First-principles data

Compound & Method & Remark & Activation energy for adatom hopping along the easiest direction [eV] & Activation barrier for atomic exchange between the adatom and the surface layer [eV] \\
\hline
lone Cu adatom on the Mg-alloyed Al(111) surface, with Mg in 25% of top-layer sites & PBEsol & not checked against measurements; the added element's arrangement is assumed & 0.634 & 0.328 \\